Simulation summary

B2 CaCd in Pm-3m, No. 221 was studied in DFT-r2SCAN, where its share of sunlight that a flat surface absorbs equals 30 %, its plasmonic quality −ε1/ε2 at 555 nm equals 0.24, its reflectance at 555 nm equals 51 %, its transmittance of daylight through a film 10 nm thick equals 38 %, its contrast of the reflectance between polarisations at 555 nm equals 0 points and its ratio of the second-greatest to the greatest of the three principal plasma energies equals 1. Ca2MgIn3 in P4/mmm, No. 123 was studied in DFT-r2SCAN, where its share of sunlight that a flat surface absorbs equals 29 %, its plasmonic quality −ε1/ε2 at 300 nm equals 1.10, its reflectance at 300 nm equals 64 % and its transmittance of daylight through a film 10 nm thick equals 39 %. Within DFT-r2SCAN, PbNbS2 in P63/mmc, No. 194 is found to have a share of sunlight that a flat surface absorbs of 52 %, a plasmonic quality −ε1/ε2 at 633 nm of 0.00 and a reflectance at 633 nm of 37 %. Within DFT-r2SCAN, Zr3TlC in Pm-3m, No. 221 is found to have a share of sunlight that a flat surface absorbs of 50 %, a plasmonic quality −ε1/ε2 at 450 nm of 0.16, a reflectance at 450 nm of 62 % and a contrast of the reflectance between polarisations at 450 nm of 0 points. Within DFT-r2SCAN, MgIr6 in R-3, No. 148 is found to have a share of sunlight that a flat surface absorbs of 26 %, a plasmonic quality −ε1/ε2 at 633 nm of 0.47, a reflectance at 633 nm of 75 %, a transmittance of daylight through a film 10 nm thick of 9 %, a contrast of the reflectance between polarisations at 633 nm of 1 points and a ratio of the second-greatest to the greatest of the three principal plasma energies of 1. HfSiS in P4/nmm, No. 129 was studied in DFT-r2SCAN, where its share of sunlight that a flat surface absorbs equals 54 %, its plasmonic quality −ε1/ε2 at 633 nm equals 0.00, its reflectance at 633 nm equals 43 %, its transmittance of daylight through a film 10 nm thick equals 34 %, its contrast of the reflectance between polarisations at 633 nm equals 5 points and its mean ε2 of the transitions between bands from 800 to 2500 nm equals 11.7. MgPd2Ga in Fm-3m was studied in DFT-r2SCAN, where its share of sunlight that a flat surface absorbs equals 25 %, its plasmonic quality −ε1/ε2 at 633 nm equals 2.00, its reflectance at 633 nm equals 75 %, its transmittance of daylight through a film 10 nm thick equals 60 %, its contrast of the reflectance between polarisations at 633 nm equals 0 points and its ratio of the second-greatest to the greatest of the three principal plasma energies equals 1. Within DFT-r2SCAN, Ca2AuIn in Fm-3m, No. 225 is found to have a share of sunlight that a flat surface absorbs of 29 %, a plasmonic quality −ε1/ε2 at 633 nm of 1.05, a reflectance at 633 nm of 64 % and a transmittance of daylight through a film 10 nm thick of 50 %.